Task: estimate the r2SCAN+U+rVV10 result for NiSn2O5 (nickel tin oxide) in Pm.
Answer: calculated band gap 0.8 eV

Task: estimate the DFT-r2SCAN result for the Mo-Be compound MoBe3 in R-3m.
Answer: volume 10 Å³/atom

Q: What does r2SCAN+DMFT at 600 K with a fixed double counting, paramagnetic give for FeTe2 (iron ditelluride) in Pa-3 (double counting: fixed, bands: r2scan, kelvin: 600)?
A: The paramagnet's largest lasting local moment along one axis by DMFT is 0.00 μB and the largest instantaneous local moment along one axis by DMFT is 1.31 μB.

Q: What does r2SCAN+rVV10 give for Zn3O2(CO3) in P63/mmc?
A: The density is 4.66 g/cm³, the energy above competing phases is 238 meV/atom and the cohesive energy is 4.40 eV/atom.